{"formula": "L10 NiFe", "sg": "P4/mmm", "case": "(110) surface, 5.2 Å film", "xc": "DFT (PBEsol)", "mean nearest-neighbour distance [Å]": 2.446, "film thickness (nucleus to nucleus) [Å]": 3.472, "shortest interatomic distance [Å]": 2.434}
{"formula": "Ge5Si", "sg": "P3m1, #156", "case": "phosphorus incorporated on the silicon sublattice (P_Si), 1 out of 4", "xc": "r2SCAN meta-GGA", "remark": "doubtful: it includes the strain energy of another functional's geometry", "substitution energy [eV]": 0.55}
{"formula": "zinc-blende indium monoarsenide", "sg": "F-43m, #216", "experimental value": "longitudinal speed of sound 4.35 km/s, transverse speed of sound 2.35 km/s, Debye temperature 251 K (zincblende, 0 K, from elastic constants)", "xc": "PBE+D3", "remark": "doubtful", "longitudinal wave speed c_L in a polycrystal [km/s]": 3.905, "transverse elastic wave velocity in the polycrystal [km/s]": 2.090, "elastic Debye temperature θ_D [K]": 225.1}
{"formula": "V3BiSb", "sg": "R-3m, #166", "xc": "DFT-LDA", "volume per atom [Å^3/atom]": 17.5}